Computed values

With DFT-LDA, we obtain for Ag₅Co₂S₄Br in #44 a density of electronic states g(E) within roughly 0.4 eV on either side of the Fermi level of 0.680 states/eV per atom and a max. atomic spin moment m_s of 1.116 μ_B.
With OFR2, we obtain for Ti4PtNiAl6 in Imm2 a density of electronic states g(E) within roughly 0.4 eV on either side of the Fermi level of 0.693 states/eV per atom.